β-Si3N4(0001) with 6.0 NH2/nm² and 6.0 NH/nm², band of the scissor of NH2 bonded to Si (5 modes per cell) at the reacting site before the step N-H* + Hf(NEtMe)4 → N-Hf(NEtMe)3* + HNEtMe, 1.5 nm² cell
functional: PBEsol
remark: not checked against measurements
surface-normal component of the infrared intensity per cell: 150 km/mol

α-cristobalite SiO2(101) with 4.9 single silanols per nm², band of the skeletal bend at N bonded to two C and Si (mixed with the skeletal bend at Si bonded to two C, N and O; one mode per cell) at the reacting site after the step O-H* + SiMe2(NMe2)2 → O-SiMe2(NMe2)* + HNMe2, 1.6 nm² cell
functional: PBEsol
remark: not checked against measurements; the product may have lower forms; less sure, as it couples to atoms that were held; rough, from few k-points
IR intensity per cell summed over both in-plane directions: 64 km/mol

otherwise hydrogen-saturated 2×1 silicon (001) surface, band of the umbrella of GeH3 bonded to Ge (one mode per cell) at the reacting site before the step GeH3* → GeH* + H2(g) (at the two atoms of one dimer (Ge-GeH3 and Ge-H)), 2.4 nm² cell
functional: PBEsol
remark: not checked against measurements; rough, from few k-points
IR intensity per cell summed over both in-plane directions: 150 km/mol

hydroxylated α-Al2O3(0001) surface with 15.3 bridging OH groups per nm², band of the bend of OH bonded to two Al (mixed with the Mo-O stretch of O bonded to Al and Mo; the 2nd highest in wavenumber of 5 such; one mode per cell) at the reacting site after the step O-H* + MoCl5 → O-MoCl4* + HCl, 1.4 nm² cell
functional: rev-vdW-DF2
remark: not checked against measurements; the product may have lower forms
surface-normal component of the infrared intensity per cell: 30 km/mol